When the gas-phase dissociative ionization e⁻ + PO2H → P(O)H + O⁺ + 2 e⁻ is calculated with PBE0-D3(BJ)//ωB97X-D3(BJ) (remark: not checked against measurements), the reaction threshold energy from thermochemistry at 0 K is 19.60 eV.
When the gas-phase ion-pair formation e⁻ + Ru(MeCp)(NH2) → Ru(NH2)⁺ + MeCp⁻ + e⁻ is calculated with ωB97M-V//ωB97X-D3(BJ) (remark: not checked against measurements), the reaction threshold energy from thermochemistry at 0 K is 10.08 eV.
We ran CCSD(T)//ωB97X-D3(BJ) on the gas-phase ion-pair formation e⁻ + AlCpCl2 → AlCl2⁻ + Cp⁺ + e⁻ (remark: not checked against measurements) and found that its reaction threshold energy from thermochemistry at 0 K is 9.47 eV.
We ran ωB97M-V//ωB97X-D3(BJ) on the gas-phase ion-pair formation e⁻ + AlMe(iBu) → Al(iBu)⁺ + CH3⁻ + e⁻ (remark: not checked against measurements) and found that its reaction threshold energy from thermochemistry at 0 K is 8.94 eV.